LiNdP4O12 (C2/c, #15), at 600 kelvin; r²SCAN; wavenumber below which modes carry 50% of the heat in a polycrystal with 100 nm grains: 61 1/cm; wavenumber below which modes carry 90% of the heat in a polycrystal with 100 nm grains: 559 1/cm
thiospinel Co2MnS4, at 600 kelvin; r²SCAN; wavenumber below which modes carry 50% of the heat in a polycrystal with 100 nm grains: 92 1/cm; wavenumber below which modes carry 90% of the heat in a polycrystal with 100 nm grains: 228 1/cm
CuSO4 (C2/c), at 300 K; r²SCAN; wavenumber below which modes carry 50% of the heat in a polycrystal with 100 nm grains: 63 1/cm; wavenumber below which modes carry 90% of the heat in a polycrystal with 100 nm grains: 231 1/cm
BaAsF5 (P-1, #2), at 300 kelvin; r²SCAN; wavenumber below which modes carry 50% of the heat in a polycrystal with 100 nm grains: 46 1/cm; wavenumber below which modes carry 90% of the heat in a polycrystal with 100 nm grains: 260 1/cm
scheelite-type NaIO4, at 300 kelvin; r²SCAN; wavenumber below which modes carry 50% of the heat in a polycrystal with 100 nm grains: 56 1/cm; wavenumber below which modes carry 90% of the heat in a polycrystal with 100 nm grains: 254 1/cm
Ac2Zr2O7 (Fd-3m, #227), at 600 kelvin; r²SCAN; wavenumber below which modes carry 50% of the heat in a polycrystal with 100 nm grains: 75 1/cm; wavenumber below which modes carry 90% of the heat in a polycrystal with 100 nm grains: 292 1/cm
Nd2Ta2O7Cl2 (C2/m, #12), at 300 kelvin; r²SCAN; wavenumber below which modes carry 50% of the heat in a polycrystal with 100 nm grains: 82 1/cm; wavenumber below which modes carry 90% of the heat in a polycrystal with 100 nm grains: 288 1/cm
BaVAs2O8 (P21/c, #14), at 300 kelvin; r2SCAN+U; wavenumber below which modes carry 50% of the heat in a polycrystal with 100 nm grains: 42 1/cm; wavenumber below which modes carry 90% of the heat in a polycrystal with 100 nm grains: 327 1/cm
Ca5Sb3F (I4/mcm, #140), at 600 kelvin; r2SCAN+rVV10; wavenumber below which modes carry 50% of the heat in a polycrystal with 100 nm grains: 48 1/cm; wavenumber below which modes carry 90% of the heat in a polycrystal with 100 nm grains: 166 1/cm
MgZnS2 (Pna21, #33), at 600 kelvin; r²SCAN; wavenumber below which modes carry 50% of the heat in a polycrystal with 100 nm grains: 62 1/cm; wavenumber below which modes carry 90% of the heat in a polycrystal with 100 nm grains: 149 1/cm
BaMn2(P2O7)2 (P-1, #2), at 300 kelvin; r2SCAN+U; wavenumber below which modes carry 50% of the heat in a polycrystal with 100 nm grains: 87 1/cm; wavenumber below which modes carry 90% of the heat in a polycrystal with 100 nm grains: 318 1/cm
MgMnO(PO4) (Cc, #9), at 300 kelvin; r2SCAN+U; wavenumber below which modes carry 50% of the heat in a polycrystal with 100 nm grains: 95 1/cm; wavenumber below which modes carry 90% of the heat in a polycrystal with 100 nm grains: 288 1/cm
MnPt3O8 (R-3m, #166), at 300 kelvin; r2SCAN+rVV10; wavenumber below which modes carry 50% of the heat in a polycrystal with 100 nm grains: 114 1/cm; wavenumber below which modes carry 90% of the heat in a polycrystal with 100 nm grains: 226 1/cm
Ru4Si3 (Pnma, #62), at 300 kelvin; r²SCAN; wavenumber below which modes carry 50% of the heat in a polycrystal with 100 nm grains: 81 1/cm; wavenumber below which modes carry 90% of the heat in a polycrystal with 100 nm grains: 199 1/cm
Rb2CdCl2F2 (I4/mmm, #139), at 300 kelvin; r2SCAN+rVV10; wavenumber below which modes carry 50% of the heat in a polycrystal with 100 nm grains: 52 1/cm; wavenumber below which modes carry 90% of the heat in a polycrystal with 100 nm grains: 123 1/cm
K3SbS3 (P213, #198), at 300 kelvin; r2SCAN+rVV10; wavenumber below which modes carry 50% of the heat in a polycrystal with 100 nm grains: 29 1/cm; wavenumber below which modes carry 90% of the heat in a polycrystal with 100 nm grains: 96 1/cm
half-Heusler HfRhBi, at 600 kelvin; r²SCAN; wavenumber below which modes carry 50% of the heat in a polycrystal with 100 nm grains: 71 1/cm; wavenumber below which modes carry 90% of the heat in a polycrystal with 100 nm grains: 128 1/cm
MnSO3 (R-3, #148), at 300 kelvin; r2SCAN+U; wavenumber below which modes carry 50% of the heat in a polycrystal with 100 nm grains: 56 1/cm; wavenumber below which modes carry 90% of the heat in a polycrystal with 100 nm grains: 163 1/cm
MoBr3 (P63/mcm, #193), at 300 kelvin; r2SCAN+U+rVV10; wavenumber below which modes carry 50% of the heat in a polycrystal with 100 nm grains: 49 1/cm; wavenumber below which modes carry 90% of the heat in a polycrystal with 100 nm grains: 218 1/cm
Cu2MgO4 (I41/amd), at 300 K; r²SCAN; wavenumber below which modes carry 50% of the heat in a polycrystal with 100 nm grains: 127 1/cm; wavenumber below which modes carry 90% of the heat in a polycrystal with 100 nm grains: 288 1/cm
BaGe6N8 (Imm2, #44), at 300 kelvin; r²SCAN; wavenumber below which modes carry 50% of the heat in a polycrystal with 100 nm grains: 126 1/cm; wavenumber below which modes carry 90% of the heat in a polycrystal with 100 nm grains: 260 1/cm
Na6MnTe4 (P63mc, #186), at 300 kelvin; r2SCAN+rVV10; wavenumber below which modes carry 50% of the heat in a polycrystal with 100 nm grains: 25 1/cm; wavenumber below which modes carry 90% of the heat in a polycrystal with 100 nm grains: 65 1/cm
Sr2ZnN2 (I4/mmm, #139), at 600 kelvin; r²SCAN; wavenumber below which modes carry 50% of the heat in a polycrystal with 100 nm grains: 88 1/cm; wavenumber below which modes carry 90% of the heat in a polycrystal with 100 nm grains: 195 1/cm
Ag2MnCr2S6 (C2/m), at 300 K; r²SCAN; wavenumber below which modes carry 50% of the heat in a polycrystal with 100 nm grains: 108 1/cm; wavenumber below which modes carry 90% of the heat in a polycrystal with 100 nm grains: 197 1/cm